m-hafnia, Mo_i center, net magnetization 0 μB (q = 0), 1 μB (q = -1), metastable geometry for q = 0 | r²SCAN (remark: a lower electronic state was found; from an extrapolated curve; such values missed their lab check) | Franck–Condon shift dFC in charge state -1, from the geometry of charge state 0 1.27 eV | dimensionless Huang–Rhys coupling constant S for the defect relaxing in charge state -1 from its charge 0 geometry 53